Simulation summary

PBE0-D3(BJ)//ωB97X-D3(BJ) gives the product complex of the gas-phase ligand exchange Mo((CH3)3CN)2Cl2 + Al(CH3)3 → Mo((CH3)3CN)2(CH3)Cl + Al(CH3)2Cl (singlet) (remark: not checked against measurements) a relative enthalpy at 298 K (vs. separated reactants) of -147.4 kJ mol⁻¹.